First-principles data

crystal  space group  case  theory  remark  result
C  Fd-3m  substitutional palladium impurity, charge -2, spin 1, about C3v symmetry, nucleus: C with 4 C at 1.52 to 1.55 Å, 4.0 Å from the atom with the most spin, mean of 3 alike  PBEsol on HSE06 geometries  -  ¹³C isotropic hyperfine parameter a_iso 11.3 MHz; b(¹³C) (where A∥ = a + 2b) 0.98 MHz; net unpaired spin inside the atomic Voronoi polyhedron 0.017 electrons
monoclinic ZrO2  P21/c  Mg on Zr's site next to Ta on Zr's site, charge -2, spin 1/2, about C1 symmetry, nucleus: O with 1 Zr at 1.98 Å, 1 Ta at 2.00 Å and 1 Mg at 2.16 Å, 2.0 Å from the atom with the most spin  r2SCAN on HSE06 geometries  -  electric quadrupole interaction constant eQV_zz/h of O-17 -1.48 MHz; net unpaired spin inside the atomic Voronoi polyhedron 0.030 electrons
NbSi2  P6222  neutral Si vacancy  RPBE on r2SCAN geometries  not checked against measurements  formation energy referenced to bulk Si 2.29 eV
H₂* → 2 H* on aluminum-terminated Al₃Ti(110) precovered with 17.1 aluminum atoms per square nanometre  -  slab area 1.4 × 10⁻¹⁴ cm² per cell  harmonic transition-state theory on optB88-vdW//rev-vdW-DF2  the same calculation in rev-vdW-DF2 missed its lab check on clean surfaces' barriers; DFT didn't follow the whole path  decadic logarithm of the forward rate coefficient in s⁻¹ at 200 °C 0.3; decadic logarithm of the forward rate coefficient in s⁻¹ at 300 °C 1.9; decadic logarithm of the forward rate coefficient in s⁻¹ at 400 °C 3.1; lg(k_rev/s⁻¹) at 300 °C, site-normalised, unit coverages 6.4; log10 of the reactive sticking coefficient at 300 °C -9.2
a regular Si-O bond near the interface of SiO2 on Si0.75Ge0.25(001) strained to Si  -  0.8 Å into the amorphous SiO2 from interface 1, total charge 0, reaction: Si-O + H2O → Si-OH + H-O  HSE06  one path at one site in one model; the bonds that change differ from those named; not checked against measurements  EIS − E(site⁰) − E(H₂O, gas) 0.02 eV; energy of the transition state with respect to the neutral site plus free H₂O 2.06 eV; final-state energy on the reaction path, measured from the unreacted neutral site and isolated H₂O 1.56 eV
polar Pca21 HfO₂ containing 12.5 La atoms per 100 cation sites and 3.12 compensating vacancies per 100 O sites (dopants successively filling adjacent cation sheets normal to [001])  -  no applied stress, Hf₂₈La₄O₆₂ model cell, single-domain crystal, axis convention: 1 the longest axis, 3 parallel to P on the fluorite-referenced branch  PBEsol  not checked against measurements; the polar phase is strongly distorted  piezoelectric coefficient e33 -0.92 C m⁻²; piezoelectric coefficient e31 -0.48 C m⁻²; piezoelectric coefficient e32 -0.78 C m⁻²; piezoelectric coefficient e15 -0.01 C m⁻²; piezoelectric coefficient e24 0.47 C m⁻²
Mg-doped polar orthorhombic (Pca2_1) HfO₂ with Mg on 3.12% of cation sites, compensating vacancies on 1.56% and uncompensated vacancies on 1.56% of the O sites  -  zero stress, single Hf₃₁MgO₆₂ SQS, homogeneous polarization switching via the tetragonal phase  r2SCAN+rVV10  -  mean distance moved by the anions relative to the cations 0.550 Å; effective charge per anion over the polarization reversal path -1.94 e
amorphous In-Ga-Zn-O (In:Ga:Zn = 2:1:3)  -  O atom (bonded to 2 Ga and 2 Zn; 2.57 Å from the defect) at an O vacancy (charge +2; the missing O was bonded to 1 In, 1 Ga and 2 Zn; nearest metals Zn at 2.1 Å, Zn at 2.3 Å, In at 2.4 Å, Ga at 2.4 Å and Zn at 3.3 Å)  r²SCAN  such values missed their lab check; a learned potential made the glass  ¹⁷O quadrupolar coupling constant C_Q -3.34 MHz; quadrupole asymmetry parameter η 0.80
HfZrO4  Pc  Mg on Hf's site next to Ta on Hf's site, polar orthorhombic phase, Hf and Zr in alternate (001) planes, charge -2, spin 1/2, about C1 symmetry, nucleus: Zr with 7 O at 2.04 to 2.27 Å, 3.41 Å from the atom with the most spin  r2SCAN on HSE06 geometries  hardly checked against measurements for such a metal; the isotropic part is numerically unsure by about 3 MHz; the isotropic part lacks core polarization; in a test radical the isotropic part was over 25% off the all-electron value  isotropic component of the ⁹¹Zr hyperfine tensor -6.71 MHz
Al₃Pt₂  P-3m1  freestanding 2.08-nm-thick (0001)-oriented thin film, 20-atomic-layer slab, both surfaces Al-terminated, unrelaxed spacing of 0.97 Å to the subsurface Pt layer, T = 300 K, transport along [11-20]  r²SCAN  not checked against measurements  ballistic electrical conductance per unit transverse length 12.7 G₀/nm; conductance per unit cross-section in the ballistic limit 0.473 ×10¹⁵ S/m²; per-area ballistic conductance ratio (G/A)/(G/A)_bulk 0.977; CRTA conductivity divided by the bulk value at identical τ 0.933
amorphous In-Ga-Zn oxide (In:Ga:Zn = 1:2:1)  -  O atom (neighbours Ga at 1.82 Å (which has 4 O), Ga at 1.85 Å (4 O), In at 2.30 Å (4 O); 3.62 Å from the defect) at an O vacancy (charge 0; the missing O was bonded to 1 In and 3 Ga; nearest metals Ga at 1.4 Å, In at 2.0 Å, Ga at 2.3 Å, Ga at 2.6 Å and Ga at 3.5 Å), 1 eV broadening, energy scale calibrated to ZnO's measured peak  r2SCAN with half a core hole  such values missed their lab check; a learned potential made the glass  O K-edge absorption threshold (taken at a cross-section of 0.25 Mb) 531.80 eV; normalized first moment of the O K-edge XAS spectrum over 528–548 eV 538.92 eV; photon energy of the 1st of 4 absorption maxima at the oxygen K edge 533.5 eV; energy of the 2nd of 4 maxima in the oxygen K-edge X-ray absorption spectrum 536.2 eV; energy of the 3rd of 4 peaks in the O K-edge XAS spectrum 539.3 eV; energy of the 4th of 4 peaks in the oxygen K-edge X-ray absorption spectrum 547.4 eV
MgCl₂(10-14)  -  ligand transfer Cl* + CF3COOH → CF3COO* + HCl, which hands CF3COO to a top Mg atom (originally bonded to 5 Cl), periodic surface cell, 1.56 nm² in area  RPBE//r2SCAN+rVV10  r2SCAN+rVV10 missed its lab check on barriers; a lower path may exist  energy barrier from the adsorbed state 0.81 eV; saddle-point energy relative to the separated reactants 0.37 eV; Ea,rev (from the adsorbed products) 0.16 eV; overall barrier including desorption (largest rise from any state to a later one) 0.81 eV
initially bare Si₀.₅Ge₀.₅(100)-p(2×2) with buckled dimers after adsorption of 8.2 H per nm²  -  reaction H(g) → H(surface), periodic surface cell, 1.23 nm² in area  HSE06//r2SCAN+rVV10  r2SCAN+rVV10 missed its lab check on metals; a rebuilt layer, which a real surface needn't reach; one random arrangement of the alloy  mean reaction energy between zero coverage and this coverage -2.95 eV
GaP  F-43m  in shear on (111) along [-1-12], other stresses relaxed  HSE06 on r2SCAN geometries  on a coarse k-mesh that may miss the band edges  band-gap energy at the highest point of the r2SCAN stress–strain curve 0.00 eV
Hf-substituted perovskite SrZrO₃ (2 Hf on Zr sites per 8 formula units)  -  one SQS supercell relaxed to zero stress, P21/m symmetry  DD-PBE0 on r2SCAN+rVV10 geometries  not checked against measurements  calculated band gap 5.88 eV
CdMg₃Te₄  P-43m  arsenic incorporated on the tellurium sublattice, ordered compound, μi set to the pure elements  HSE06  not checked against measurements  defect formation energy E^f for a mid-gap Fermi level 1.48 eV; equilibrium charge state for a mid-gap Fermi level -1 e; formation energy at the VBM for charge state +1 1.63 eV; formation energy at the VBM for charge state -1 2.85 eV
SiH₃Cl* → SiH₃* + Cl* on Ni/Si-terminated NiSi(111) with 1.9 Me-amd per nm²  -  1.54 nm² cell, Me-amd: N,N'-dimethylacetamidinate  optB88-vdW//rev-vdW-DF2  the same calculation in rev-vdW-DF2 missed its lab check on clean surfaces' barriers; the layer rearranges into a higher form than its reference, and a lower one may exist; the saddle has no imaginary mode on a rigid slab; the search may have missed a lower arrangement of the layer; a lower path, on which other bonds change too, may exist; the barrier may be too low, as DFT didn't follow the whole path; getting through the layer probably has a higher barrier  reverse barrier height, Eb,rev, from products at infinite separation on the surface 1.38 eV
α-quartz SiO2  P3221  Al on Si's site next to Sn on Si's site, net spin 0 μB at charge -1 and 1 μB at charge -2  HSE06  the same atoms are lower as another defect; the pair isn't bound at some charges  (−2/−1) double acceptor level above the valence band 7.31 eV; (−2/−1) double acceptor level below the conduction band 0.51 eV
reaction SiH3Cl* → SiH3* + Cl* on Si-terminated IrSi(011) (axes b < a < c) precovered with 2.5 CH2CHCH2 per nm²  -  slab area 1.57 × 10⁻¹⁴ cm² per cell  harmonic transition-state theory on RPBE//rev-vdW-DF2  the saddle has no imaginary mode on a rigid slab; the layer rearranges into a higher form than its reference, and a lower one may exist; the saddle is mainly another motion than the bond's breaking; further bonds break past the saddle  lg(k_rev/s⁻¹) at 300 °C, site-normalised, unit coverages -4.0; log10(reaction probability per collision from the gas) at 300 °C, site blocking by the layer ignored -13.9
layered hexagonal AlN alloyed with Zn and Si (16.7% and 16.7% of the cation sublattice, respectively), flat layers imposed  -  in-plane cell vectors of the wurtzite phase's (0001) plane scaled by 0% biaxial strain, one special quasi-random Al₃₂Zn₈Si₈N₄₈ cell  HSE06 on r2SCAN+rVV10 geometries  not checked against measurements  energy referenced to the wurtzite film 510.3 meV per formula unit
α-SnO  -  nitrogen incorporated on the oxygen sublattice complexed with hydrogen at an interstitial site, charge 0, C1 but nearly Cs symmetry, local vibrational mode: the 2nd highest of 4, a bend or wag of H across its bond to N  PBEsol at r2SCAN's lattice  -  ω_harm 992 cm^-1
4H-SiC  P6₃mc  boron incorporated on the carbon sublattice complexed with hydrogen at an interstitial site, at the k site of C, total magnetic moment 1 μ_B for q = -1 and 0 μ_B for q = -2  DD-r2SCAN  one charge is never the lowest (negative U); the pair isn't bound at some charges; one vibration describes it poorly; such values missed their lab check  Huang-Rhys parameter for charge state -1, from the relaxed geometry of charge state -2 10; effective phonon energy ħΩ in charge state -1, along the -1/-2 configuration coordinate 89 meV; effective phonon energy ħΩ in charge state -2, along the -1/-2 configuration coordinate 104 meV; PL band width W(0 K) for hole capture by the -2 state 0.47 eV
bare (111) face of Cu  -  one impact of a neutral 25 eV Kr atom, normally incident on a substrate at 0 K, aimed 0.1 Å off the outermost copper atom, along a line 0.10 Å from top-layer copper and 1.36 Å from copper 2.1 Å beneath the top, depths from the outermost substrate atom, negative on the vacuum side  r2SCAN molecular dynamics  one trajectory, not a mean  nearest-neighbor distance of the projectile at t = 1.3 fs 4.11 Å; nearest-neighbor distance of the projectile at t = 9.8 fs 3.46 Å; nearest-neighbor distance of the projectile at t = 18.4 fs 2.81 Å; nearest-neighbor distance of the projectile at t = 27.1 fs 2.16 Å; nearest-neighbor distance of the projectile at t = 36.4 fs 1.60 Å; nearest-neighbor distance of the projectile at t = 38.7 fs 1.56 Å
amorphous In-Ga-Zn-O (In:Ga:Zn = 5:1:6)  -  metal with a share of the trapped electrons at an O vacancy (charge 0)  r2SCAN ΔSCF  not checked against measurements; a learned potential made the glass; some sites may ionize in a larger cell; some sites include a lasting rearrangement of the glass  mean shift in Ga 2p core-electron binding energy (ΔCEBE) across 7 sites where the atom is gallium, measured from that element's average in the defect-free film -0.44 eV; Ga 2p CLS (min. of 7 Ga sites, site BE minus average Ga BE in the defect-free film) -0.90 eV; Ga 2p BE shift vs. the defect-free film's Ga mean (highest of 7 sites occupied by Ga) 0.01 eV; 1σ width of the Ga 2p core-level shift (CLS) distribution for the 7 sites where that species is Ga 0.27 eV; mean shift in In 3d core-electron binding energy (ΔCEBE) across 26 sites where the atom is indium, measured from that element's average in the defect-free film -0.30 eV; In 3d CLS (min. of 26 In sites, site BE minus average In BE in the defect-free film) -0.76 eV